Within r²SCAN, Rb3AcNb2O8 in P-3m1 is found to have a nearest-neighbour bond length d(Nb–O) of 1.79 Å, a nearest-neighbour bond length d(Ac–O) of 2.48 Å and a nearest-neighbour bond length d(Rb–O) of 2.63 Å.

Within HSE06, monoclinic Cu₂Ga₂Se₇Cl₈ in C2/c, no. 15 is found to have a calculated electronic band gap of 2.68 eV.

Rb2Al2V2O9 in P-1 was studied in r²SCAN, where its electron band mass equals 7.60 m_0.

Within r²SCAN, orthorhombic Sc₂PtAuGa₄ in Amm2, no. 38 is found to have a DOS at EF of 0.24 per eV per atom.